DFT results

compound	space group	case	measured	functional	remark	result
BiAsTe3	P21/m	-	-	MVS	-	effective mass of electrons 0.24 m₀
Na2YScSe2S2	P2/m	-	-	DFT-r2SCAN	-	hole effective mass (harmonic mean over directions) 0.490 m₀; maximum zone-centre vibrational frequency of the computational cell 285.3 cm-1; ΔH_mix relative to Na2YScSe4 (P2/m) and Na2YScS4 (P2/m) 4.323 meV/atom
tetragonal Na2LiNbS4	P-42m	-	-	DFT-PBEsol	-	cell volume per atom 35.5 Å³/atom
wurtzite magnesium telluride	-	at p = 4 GPa	MgTe (β, wurtzite, P63mc) at ambient pressure: band gap 3.49 eV (direct)	DFT-HSE06	-	computed band gap E_g 3.75 eV
InGa3AlP5	R3m	-	-	DFT-HSE06	-	computed smallest valence-to-conduction band gap at the same k-point 1.983 eV
tetragonal TaNi2Al3	P4/mmm	-	-	DFT-r2SCAN	-	density of states within about 0.2 eV of the Fermi energy 0.369 states/eV per atom; Drude ħω_p (rms average over x, y and z) 4.775 eV; ω_p (basal plane) 4.674 eV; c-axis Drude plasma frequency 4.970 eV; directionally averaged resistivity–mean free path product 13.00 10⁻¹⁶ Ω m²; ρ_0λ within the basal plane 13.79 10⁻¹⁶ Ω m²
VRh	Cmmm	+3% biaxial strain in the (100) plane	-	DFT-HSE06	without LO-TO splitting	highest optical phonon frequency at Γ 357 cm-1
tetragonal BaCu2O2	I4_1/amd	strained +4.5% in shear between [001] and [100]	-	DFT-PBEsol	doubtful	static relative permittivity 16.3
monoclinic Cu2HgSiSeTe3	Cm	-2.4% uniaxial deformation along [100]	-	DFT-r2SCAN	-	strain-induced change in total energy 2.984 meV/atom; uniaxial stress σ (positive in tension) -1.511 GPa
BaMgHfSe4	P4/nbm	-	-	DFT-PBEsol	-	minimum optical phonon frequency ω_min at the Γ point (imaginary modes negative) 32.67 cm-1; direction-averaged optical dielectric constant 5.238; n_∞ (orientational average) 2.289; signed birefringence (n_ε − n_ω) -0.086
perovskite lanthanum yttrium oxide	-	at p = 6 GPa	LaYO3 (Pnma): static permittivity 29 (film, La2O3 and Y2O3 combined 1:1)	r2SCAN+D3(BJ)-ATM	-	static relative permittivity 32.7
tetragonal Mg4La	I4/m	-	-	vdW-DF-C09	-	cell volume per atom 25.7 Å³/atom
tetragonal Ti2ZrN3	I4/mmm	-	-	DFT-PBEsol	-	E_form -1.90 eV/atom
NbW2Mo	F-43m	-	-	DFT (LDA)	-	average band velocity magnitude at E_F 7.814 10⁵ m/s
tetragonal Cs5CuO2Te	P4/mmm	-	-	GAM	-	cell volume per atom 41.2 Å³/atom
rhombohedral LAO	-	-1.2% uniaxial deformation along [1-100]	unstrained LaAlO3 (perovskite, R-3c): band gap 5.6 eV	rMGGAC	-	computed band gap E_g 4.31 eV
BaPdAu2	R-3m	-	-	DFT (LDA)	-	minimum optical phonon frequency ω_min at the Γ point (imaginary modes negative) 61.37 cm-1
hexagonal-diamond germanium	-	-1.5% uniaxial deformation along [1-100]	-	GFN1-xTB (tight binding)	-	strain-induced change in total energy 1.467 meV/atom; uniaxial stress σ (positive in tension) -1.368 GPa
CuAlS2	P63/mmc	-	CuAlS2 (chalcopyrite): band gap 3.5 eV (approximate)	DFT-HSE06	-	computed band gap E_g 2.44 eV
monoclinic Ca2MgTeO6	C2/m	-	-	HSE06+BSE	-	ground-state direct-exciton binding energy 0.949 eV; index of refraction at 589 nm (excitons included) 1.916
trigonal ordered In0.5Ga0.5Te	P3m1	(0001) biaxial strain, ε = -1.2%	-	HSE06+D3(BJ)	-	computed smallest valence-to-conduction band gap at the same k-point 1.183 eV; strain-induced change in total energy 2.400 meV/atom; average in-plane stress (σ_xx + σ_yy)/2 (tensile > 0) -1.050 GPa
orthorhombic LaMoN3	Pmc2_1	-	-	r2SCAN+SOC	-	hole effective mass (harmonic mean over directions) 1.002 m₀
monoclinic Cs2NaRhI4Br2	C2/m	-	-	DFT-PBEsol	-	Debye temperature from elastic constants 94.00 K
cubic IrCuAl2	Fm-3m	-	-	vdW-DF3-opt2	-	density of states within about 0.2 eV of the Fermi energy 0.357 states/eV per atom; average band velocity magnitude at E_F 8.307 10⁵ m/s